crystal	space group	system	theory	remark	surface energy [J/m²]
BaAu5	P6/mmm	(10-10) surface, 8.0 Å film	HSE06	doubtful: it includes the strain energy of another functional's geometry	0.91
MgVN2	R-3m	(11-20) surface, 5.8 Å film	SevenNet-0 (machine-learned potential)	-	1.20
MgCd2S3	Cmc21, orthorhombic	(010) surface, 10.6 Å thin film	HSE12s	doubtful: it includes the strain energy of another functional's geometry	0.46
PuOCl	P4/nmm, tetragonal	(100) surface, 7.9 Å thin film	HSE06	doubtful: it includes the strain energy of another functional's geometry	0.51
Sc2TaNbGe2	P-4m2	(001) surface, 22.1 Å film	HSE06	doubtful: it includes the strain energy of another functional's geometry	1.10
Hf4MoGe3	I4/mcm	(101) surface, 9.3 Å film	PET-OMAD-S (machine-learned potential)	-	1.91
FrLuSe2	R-3m, rhombohedral	(11-20) surface, 10.3 Å thin film	optB86b-vdW	doubtful: it includes the strain energy of another functional's geometry	0.60
Sc2Si3	Fdd2, orthorhombic	(100) surface, 9.0 Å thin film	MS1	doubtful: it includes the strain energy of another functional's geometry	1.08
ScIn2N3	P-3m1, trigonal	(10-10) surface, 5.6 Å thin film	MACE-MPA-0 (machine-learned potential)	-	1.70
Sr2ZnPAs	Cmc21	(110) surface, 16.3 Å film	PBEsol	-	0.95
ordered Ba0.8Sr0.2Zn	P4/mmm, tetragonal	(110) surface, 11.2 Å thin film	r²SCAN+SOC	doubtful: it includes the strain energy of another functional's geometry	0.48
NaIBr2	P63/mmc, hexagonal	(11-20) surface, 9.2 Å thin film	PET-OMat-S (machine-learned potential)	-	0.06
FePd6Au5	Cmmm	(010) surface, 6.0 Å film	r2SCAN	-	1.34
Fr2SnI4	I4/mmm	(100) surface, 9.2 Å film	r2SCAN	-	0.09
SrV3O8	C2/m	(110) surface, 14.0 Å film	r2SCAN	-	1.00
Pt2Al3	P-3m1, trigonal	(11-20) surface, 8.4 Å thin film	PBEsol	-	1.59
Na3GaI4	I4/mmm	(100) surface, 6.4 Å film	MACE-MPA-0 (machine-learned potential)	-	0.08
Ta3W2Mo	P3m1, trigonal	(11-20) surface, 6.8 Å thin film	rev-vdW-DF2	doubtful: it includes the strain energy of another functional's geometry	3.17
CoAuCu4Sn6	P-3m1	(10-10) surface, 7.1 Å film	r2SCAN	-	0.94
TaMn	Pm-3m	(110) surface, 6.4 Å film	optB88-vdW	doubtful: it includes the strain energy of another functional's geometry	3.19
ordered Ba0.5Sr0.25Ca0.25	P4mm, tetragonal	(110) surface, 10.1 Å thin film	r²SCAN+D3(BJ)-ATM+SOC	doubtful: it includes the strain energy of another functional's geometry	0.41
VSiO3	C2/c, monoclinic	(001) surface, 9.9 Å thin film	PBEsol	not the ground state	0.87
Y3PdAl5	P-62m, hexagonal	(10-10) surface, 12.1 Å thin film	r2SCAN	-	1.50
UCuBi2	P4/nmm	(100) surface, 6.8 Å film	LDA	not the ground state	1.05